| compound | symmetry | system | method | remark | result |
|---|---|---|---|---|---|
| Pca2₁ ZrO2 with La on 6.25% and Nb on 6.25% of the cation sites | - | no applied stress, one quasirandom Zr28La2Nb2O64 supercell, single-domain homogeneous reversal by way of the T phase (P4_2/nmc) | r2SCAN+rVV10 | not checked against measurements | reaction energy of polarization switching, E_final − E_initial, without dopant rearrangement -5.8 meV per formula unit; spontaneous polarization Ps (half the switched charge along c) 51.3 μC cm⁻² |
| low-density amorphous InGaZnO4 (5.53 g/cm³) | - | nearest metal to an H on metal at an O vacancy holding one H (charge +1) | LAK ΔSCF on r2SCAN geometries | not checked against measurements; a learned potential made the glass; without the cell's charged background, about 0.2 eV higher per unit of positive charge; some sites include a lasting rearrangement of the glass | lowest Zn 2p chemical shift from the mean zinc binding energy in the defect-free film (4 sites where the atom is zinc) 0.44 eV; maximum ΔEB(Zn 2p) over 4 Zn-occupied sites, referenced to the mean for Zn in the defect-free film 0.81 eV |
| Cu | Fm-3m | H-N pair (interstitial H and interstitial N), 108-site supercell, 5.07 Å apart, sharing no host neighbours, H beside 6 Cu, N beside 6 Cu | RPBE on rescaled r2SCAN geometries | not checked against measurements | binding energy (positive for attraction) 0.001 eV |
| antiferrodistortive strontium titanium oxide | - | Al(Ti) center, charge -1, atom: Ti with 6 O at 1.90 to 2.05 Å, 3.8 Å from the defect | r²SCAN | - | ground-state Bader charge of Ti 2.28 e; Ti Bader charge variation ΔQ with respect to the perfect lattice -0.01 e |
| H-covered Si(001)-2×1 | - | reaction PH3(g) + H* → PH2* + H2(g) (exchange with a surface group; the two bonds swap partners) at a surface Ge atom next to Ge, 2.36 nm² cell | transition-state theory on r2SCAN+rVV10 | not checked against measurements | log10(rate/s⁻¹) per free site from the gas at 1 Torr, 400 °C -11.3; log10(rate/s⁻¹) per free site from the gas at 1 Torr, 600 °C -7.9; log10(rate/s⁻¹) per free site from the gas at 1 Torr, 800 °C -5.8; log10(rate/s⁻¹) per free site from the gas at 1 Torr, 1000 °C -4.2 |
| free-standing (100) slab of polar orthorhombic (Pca21) HfO2 with 6 cation layers | - | P ∥ c, 1 HCl(ads) per face, 25 Å² cell | PBEsol on r2SCAN+rVV10 geometries | not checked against measurements; sensitive to the arrangement of H | absolute electrostatic potential energy difference between the vacuum regions on either side of the slab 0.00 eV |
| (0001) surface of β-Si3N4 with NH2 and NH coverages of 6.0 and 6.0 nm⁻² | - | In atom (in C2H6In; bonded to 2 C, and to 2 N of the surface) of the adsorbed product of the step N-H* + InMe3 → N-InMe2* + CH4, surface coverage 0.67 nm⁻² | HSE06 ΔSCF on r2SCAN+rVV10 geometries | its lab check passed, but had no case like this; its calibration, in a metal, may not carry over; the product may have lower forms | In 3d5/2 core ionization energy (relative to the vacuum level of the surface with no adsorbate, calibrated using one experimental peak) 447.73 eV |
| W adatom on the bcc W(321) surface | - | bulk-truncated surface | r²SCAN | this method missed its lab check | Em∥, migration barrier in the [-111] direction 0.97 eV; Q (E_form + E_mig, diffusion ∥ [-111]) 1.78 eV |
| sinoite (disilicon dinitride oxide) | - | Al(Si)-V(N) associate, charge -1, spin 1/2, about C1 symmetry, nucleus: N with 3 Si at 1.70 to 1.74 Å, 1.74 Å from the atom with the most spin | r2SCAN on HSE06 geometries | - | ¹⁴N NQCC -2.06 MHz; site spin magnetisation (Voronoi-cell integration) 0.049 electrons |
| electron-impact cracking of GeCl(NH2) gas to Ge(NH2)⁺ + Cl + 2e⁻ | - | - | PBE0-D3(BJ)//ωB97X-D3(BJ) | not checked against measurements | 0 K thermochemical threshold energy 11.06 eV |
| aqueous conversion of [Co(C4H4O6)(H2O)3] (octahedral, quartet, ligand bound by 1 alcohol OH and 2 carboxyl O, protonated at alcohol O and coordinated alcohol O) to [Co(C4H4O6)(H2O)5] (octahedral, quartet, ligand bound by 1 carboxyl O, protonated at alcohol O ×2) | - | balanced by liquid water; ligand, in any protonation state: L-tartrate | ωB97M-V/SMD//B3LYP-D4 with no outer waters | not checked against measurements | standard Gibbs energy change (ΔG°, 25 °C) 9.0 kJ mol⁻¹ |
| SiO2 on Si(001) (model 2) | - | Si atom (bonded to 4 Si at 2.32 to 2.39 Å; 2.5 Å from the defect's centre; 1.4 Å into the Si from the interface) at an O vacancy with added H (charge 0; spin moment 1 μB; 1.1 Å into the Si from the interface) in a stack | r2SCAN ΔSCF on HSE06 geometries | atoms' shifts narrowly missed their lab check; one small model of the interface; the mean of any spin-split line; the passivant doesn't stay bonded at the defect; the frozen core made Si's shifts 12% too large in test molecules | Si 2p binding energy minus its mean over interior atoms of the silicon without the defect -0.21 eV |
| gaseous RhMeCl2 | - | name: dichloro(methyl)rhodium | binary-encounter-Bethe (BEB) theory on Hartree-Fock orbitals with an ωB97M-V threshold | not checked against measurements; Hartree-Fock's electronic state may differ from DFT's; a ground state's spin is unsure | maximum total ionisation cross section by electron impact 13.3 Å²; incident electron energy at maximum ionization cross section 76 eV |
| reaction MoH2(Cp)* → MoH2* + (Cp)* on Mo(321) | - | - | optB88-vdW//rev-vdW-DF2 | this method puts whole depositions too far uphill | reaction energy relative to isolated adsorbed species, without coadsorbate interactions -0.35 eV |
| clean Pt(111) | - | reaction MoCl5 → MoCl4* + Cl*, supercell area 1.07 nm², p_gas = 10 Pa | transition-state theory on optB88-vdW//r2SCAN+rVV10 | r2SCAN+rVV10 missed its lab check on sticking probabilities; includes a change of the surface's moments; its electronic state is in doubt | kB T² d ln k/dT for the reaction from the adsorbed state at 250 °C 0.15 eV; log10 of the rate constant from the adsorbed state in s⁻¹ at 250 °C 11.4; log10 of the forward rate per site in s⁻¹ at 250 °C, ignoring the reverse reaction 4.1 |
| HBr-induced splitting of Al(OH)2(H2O)-SbH2 (AlSb model cluster) at its Al–Sb bond under aqueous conditions | - | extra explicit H2O: 3, etchant: 1 mol/L, preassociated, pathway: metal binds incoming ligand first | ωB97M-V/SMD//B3LYP-D4 | this method missed its lab check; the metal has fewer neighbors than in many solids, so may react far more easily than its film; the metal may hold too few waters; ωB97M-V's barriers on metals are below measured ones | ΔG‡ component at 25 °C from the electronic energy in vacuum 69.9 kJ mol⁻¹; continuum solvation component of the Gibbs free energy barrier at 25 °C -28.1 kJ mol⁻¹; zero-point vibrational energy (ZPVE) contribution to the Gibbs energy of activation at 25 °C -4.0 kJ mol⁻¹; finite-temperature enthalpy correction to the Gibbs free energy barrier (without ZPVE) at 25 °C -0.9 kJ mol⁻¹; −TΔ‡S (25 °C) 2.6 kJ mol⁻¹ |
| MoO2Cl2 | Cc | - | optB88-vdW//rev-vdW-DF2 | not checked against measurements; has imaginary modes | enthalpy of formation at 298 K, harmonic phonons, from solid Mo with O2 gas at 1 bar and Cl2 gas at 1 bar -1.664 eV per atom |
| amorphous In-Ga-Zn oxide (In:Ga:Zn = 1:2:1) | - | O atom (bonded to 3 Ga at 1.86 to 1.94 Å), defect-free, quenched sample 1 | r2SCAN with semicore states | such values missed their lab check; a learned potential made the glass | nuclear quadrupole coupling constant C_Q of ¹⁷O 4.90 MHz |
| adsorbed CH2CHCHCH on Ru(10-15) | - | - | optB88-vdW//rev-vdW-DF2 | the same calculation in rev-vdW-DF2 missed its lab check | ΔE_form (ref. CH4(g) and H2(g)) 2.73 eV |
| Ce-alloyed polar Pca2₁ Hf0.25Zr0.75O2 with Ce on 3.12% of cation sites | - | at zero stress, single quasirandom Zr24Hf7CeO64 supercell without domain walls, tensor axes: 1 long axis, 3 along P (P = 0 in fluorite) | HSE06 | not checked against measurements | elastic constant C44 90 GPa; elastic constant C55 82 GPa; elastic constant C66 122 GPa |
| HCl-induced splitting of In(OH)2(H2O)-AsH2 (InAs model cluster) at its In–As bond under aqueous conditions | - | extra explicit H2O: 3, etchant: 1 mol/L, preassociated, pathway: metal binds incoming ligand first | ωB97M-V/C-PCM//B3LYP-D4 | this method missed its lab check; the change with temperature is unreliable; the metal has fewer neighbors than in many solids, so may react far more easily than its film; the metal may hold too few waters; ωB97M-V's barriers on metals are below measured ones | log10 of the pseudo-first-order Eyring rate constant per bond in s⁻¹ at 80 °C and 1 mol/L preassociated etchant -4.9 |
| gaseous Cu(NCMe) | - | name: (acetonitrile)copper | ωB97M-V//ωB97X-D3(BJ) | not checked against measurements | adiabatic ionization energy 5.40 eV |
| Si-doped m-ZrO2 (P21/c, 12.5% of cation sites) with layer-by-layer dopant filling of adjacent cation planes normal to the polar phase's c axis | - | no applied stress or strain, modeled with a Zr28Si4O64 cell | r2SCAN+rVV10 | not checked against measurements; the monoclinic phase is strongly distorted | min(apc, bpc, cpc) 5.020 Å; middle pseudocubic lattice parameter 5.136 Å; pseudocubic long-axis length 5.377 Å |
| gas-phase reaction TiCp2(NH2)2 → TiCp2(NH2) + NH2 | - | - | PBE0-D3(BJ) | not checked against measurements | reaction enthalpy for bond cleavage at 298 K 210.4 kJ mol⁻¹; reaction entropy at 298 K and 1 bar 162 J/(mol K) |
| α-Al2O3 | R-3c | C on O's site next to a vacancy of O, charge +1, spin 1/2, about C1 symmetry, nucleus: O with 4 Al at 1.86 to 1.99 Å, 2.67 Å from the atom with the most spin | HSE06 | - | principal component of A(¹⁷O) with the smallest absolute value -20.0 MHz; ¹⁷O A-tensor eigenvalue of intermediate magnitude -20.2 MHz; principal component of A(¹⁷O) with the largest absolute value -36.1 MHz; core correction A1c to the ¹⁷O Fermi-contact hyperfine coupling 3.75 MHz |
| acetic acid adsorbed on bare monoclinic ZrO2(-111) | - | coverage 0.75 per nm², reacted: split into C2H3O2 (on Zr) and H (on O), 1 O-H bond opened | rev-vdW-DF2//r2SCAN+rVV10 | other products may be lower | reactive chemisorption energy, gas-phase reference (negative = exothermic) -2.46 eV |
| a-SiO2 (4.1 OH/nm²) | - | C atom (in C6H16NSi; bonded to 2 H, N and C; one of 2 alike) of the adsorbed product of the step O-H* + SiMe3(NEt2) → O-SiMe2(NEt2)* + CH4, surface coverage 0.69 nm⁻² | r2SCAN ΔSCF on r2SCAN+rVV10 geometries | not checked against measurements; one small patch, and a learned potential made the glass; the surface is metastable, as it has a lower form; the product may have lower forms | core-level C 1s binding-energy shift (relative to C bonded to 2 H, N and C in gaseous SiMe3(NEt2)) -0.08 eV; initial-state part of the C 1s shift (relative to C bonded to 2 H, N and C in gaseous SiMe3(NEt2)) 0.74 eV; final-state (screening) part of the C 1s shift (relative to C bonded to 2 H, N and C in gaseous SiMe3(NEt2)) -0.82 eV |
| polar orthorhombic (Pca21) HfO2 with Sc on 12.5% of the cation sites and F on 6.25% of the anion sites | - | stress-free, one quasi-random Hf28Sc4O60F4 cell | HSE06 | not checked against measurements | lattice parameter a 5.242 Å; cell length b 5.034 Å; c-axis lattice parameter 5.074 Å |
| niobium substituting for molybdenum next to one hydrogen adatom in free-standing monolayer 2H-MoSe2 | - | - | HSE06 | the same atoms are lower as another defect; such sites, shapes and spins missed their lab check | net spin polarization N_↑ − N_↓ in the 0 charge state 0.0 Bohr magnetons; separation between the Nb atom and its closest neighbour, H, for q = 0 1.91 Å; Nb Bader charge, charge state 0 1.46 e; separation between the H atom and its closest neighbour, Se, for q = 0 1.64 Å; H Bader charge, charge state 0 -0.07 e; net spin polarization N_↑ − N_↓ in the -1 charge state 1 Bohr magnetons |
| the gas-phase dissociation AlHI2⁻ → AlHI⁻ + I | - | - | ωB97M-V//ωB97X-D3(BJ) | not checked against measurements | E_diss at 0 K 2.78 eV |
| hydrogenated amorphous silicon carbonitride (SiCN:H) with 21% H (modelled as Si46N32C26H28) | - | reaction Si-H + HF → Si-F + H2 of one molecule with one Si-H bond, at one 1.48 Å bond picked for a low product, with the attacked Si bonded to 1 H and 3 N, and the leaving H to 1 Si | transition-state theory on r2SCAN+rVV10 | not checked against measurements; the glass is a bond-switching model; no tunnelling or back reaction | log10 of the pre-exponential factor in s⁻¹ at 25 °C, including the zero-point contribution 14.0; log10 of the pre-exponential factor in s⁻¹ at 400 °C, including the zero-point contribution 13.3; log10 of the pre-exponential factor in s⁻¹ at 900 °C, including the zero-point contribution 13.1 |
| electron-impact dissociative attachment of SiF2Cl2 gas forming SiF2Cl and Cl⁻ | - | - | ωB97M-V//ωB97X-D3(BJ) | not checked against measurements | 0 K thermochemical threshold energy 1.41 eV |